First-principles data

Compound; System; Functional; Remark; ⁶⁷Zn quadrupolar coupling constant C_Q [MHz]; Electric field gradient asymmetry parameter
amorphous InGaZnO4 cooled from the melt at 270 K/ps; "Zn atom (bonded to 4 O; to 5 O without the defect; 3.82 Å from the defect) at an O vacancy (charge +2; the missing O was bonded to 1 In, 1 Ga and 1 Zn; nearest metals Zn at 2.1 Å, In at 2.5 Å, Ga at 3.0 Å, Ga at 3.1 Å and Ga at 3.5 Å)"; r²SCAN; "such values missed their lab check; a learned potential made the glass"; -20.3; 0.32